{"compound": "MoNI3* → MoNI2* + I* on the Mo/N-terminated β-Mo2N(001) surface", "method": "harmonic transition-state theory on optB88-vdW//rev-vdW-DF2", "remark": "the same calculation in rev-vdW-DF2 missed its lab check on barriers; the program warned about an electronic state", "log10 of the forward rate constant in s⁻¹ (200 °C)": 11.9, "log10 of the forward rate constant in s⁻¹ (300 °C)": 12.0, "log10 of the forward rate constant in s⁻¹ (400 °C)": 12.0, "log10 of the backward rate constant in s⁻¹ (300 °C, per site at unit coverages)": 8.2}
{"compound": "reaction of adsorbed Mo(CO)6 with adsorbed O to give adsorbed Mo(CO)5 and adsorbed CO2 on Mo(110) pre-covered with 4.6 O atoms per nm²", "system": "simulation cell of 1.75 nm² in the surface plane", "method": "harmonic transition-state theory on optB88-vdW//rev-vdW-DF2", "remark": "the same calculation in rev-vdW-DF2 missed its lab check on clean surfaces' barriers; the barrier may be too high, as the path starts above the reactants' lowest state; may be too fast, as any rise to the separated fragments isn't counted", "log10 of the forward rate constant in s⁻¹ (200 °C, per site at unit coverages)": -7.9, "log10 of the forward rate constant in s⁻¹ (300 °C, per site at unit coverages)": -4.3, "log10 of the forward rate constant in s⁻¹ (400 °C, per site at unit coverages)": -1.8}
{"compound": "dissociation of adsorbed SiHCH2CHCH2 into adsorbed CH2CHCH2 and SiH on the Si-terminated CoSi2(111) surface", "method": "harmonic transition-state theory on rev-vdW-DF2", "remark": "this method missed its lab check on barriers", "log10 of the forward rate constant in s⁻¹ (200 °C)": 5.1, "log10 of the forward rate constant in s⁻¹ (300 °C)": 6.7, "log10 of the forward rate constant in s⁻¹ (400 °C)": 7.8, "log10 of the backward rate constant in s⁻¹ (300 °C, per site at unit coverages)": 6.1}
{"compound": "decomposition of chemisorbed or physisorbed SiH3F to surface-bound SiH2F and H on Si/Ti-terminated Ti5Si3(0001)", "method": "harmonic transition-state theory on r2SCAN+rVV10//rev-vdW-DF2", "remark": "the same calculation in rev-vdW-DF2 missed its lab check on barriers; run without spin, with rev-vdW-DF2's change with spin added; the program warned about an electronic state; the saddle has no imaginary mode on a rigid slab; the barrier may be too low, as DFT didn't follow the whole path; it probably has a faster way to split; the saddle is mainly another motion than the bond's breaking", "log10 of the forward rate constant in s⁻¹ (200 °C)": 7.3, "log10 of the forward rate constant in s⁻¹ (300 °C)": 8.3, "log10 of the forward rate constant in s⁻¹ (400 °C)": 9.0, "log10 of the backward rate constant in s⁻¹ (300 °C, per site at unit coverages)": -0.4}
{"compound": "reaction Ir(acac)3* → Ir(acac)2* + acac* on Ir(111) precovered with 1.9 acac per nm²", "system": "1.61 nm² cell, acac: acetylacetonate", "method": "harmonic transition-state theory on optB88-vdW//rev-vdW-DF2", "remark": "the same calculation in rev-vdW-DF2 missed its lab check on clean surfaces' barriers; the barrier may be too high, as the path starts above the reactants' lowest state; DFT didn't follow the whole path; may be too fast, as any rise to the separated fragments isn't counted", "log10 of the forward rate constant in s⁻¹ (200 °C)": -13.5, "log10 of the forward rate constant in s⁻¹ (300 °C)": -9.5, "log10 of the forward rate constant in s⁻¹ (400 °C)": -6.7, "log10 of the reaction probability per collision from the gas (300 °C, if the layer doesn't block it)": -17.5}
{"compound": "reaction AlCpI* → Al(Cp)* + I* on Al/Ir-terminated IrAl(110)", "method": "harmonic transition-state theory on r2SCAN+rVV10//rev-vdW-DF2", "remark": "the same calculation in rev-vdW-DF2 missed its lab check on barriers; the saddle has no imaginary mode on a rigid slab; close to its periodic image, so may depend on the cell's size", "log10 of the forward rate constant in s⁻¹ (200 °C)": 5.2, "log10 of the forward rate constant in s⁻¹ (300 °C)": 6.4, "log10 of the forward rate constant in s⁻¹ (400 °C)": 7.3, "log10 of the backward rate constant in s⁻¹ (300 °C, per site at unit coverages)": 4.9}
{"compound": "RuO4* → RuO3* + O* on Ru-precovered, Al-terminated RuAl(100) (22.3 Ru/nm²)", "system": "simulation cell of 1.07 nm² in the surface plane", "method": "harmonic transition-state theory on r2SCAN+rVV10//rev-vdW-DF2", "remark": "the same calculation in rev-vdW-DF2 missed its lab check on clean surfaces' barriers; the program warned about an electronic state; it may split as it lands; the surface itself rearranges; the layer rearranges into a lower form than its reference; the layer is metastable; may be too fast, as any rise to the separated fragments isn't counted", "log10 of the forward rate constant in s⁻¹ (200 °C)": -3.0, "log10 of the forward rate constant in s⁻¹ (300 °C)": -0.1, "log10 of the forward rate constant in s⁻¹ (400 °C)": 2.0}
{"compound": "reaction Rh(CH2CHCH2)2* + O* → Rh(CH2CHCH2)(CH2CHCH)* + OH* on the Rh(211) surface", "method": "harmonic transition-state theory on r2SCAN+rVV10//rev-vdW-DF2", "remark": "the same calculation in rev-vdW-DF2 missed its lab check on barriers; the slab's lower magnetic state isn't used", "log10 of the forward rate constant in s⁻¹ (200 °C, per site at unit coverages)": -0.5, "log10 of the forward rate constant in s⁻¹ (300 °C, per site at unit coverages)": 2.0, "log10 of the forward rate constant in s⁻¹ (400 °C, per site at unit coverages)": 3.8, "log10 of the backward rate constant in s⁻¹ (300 °C, per site at unit coverages)": -2.6}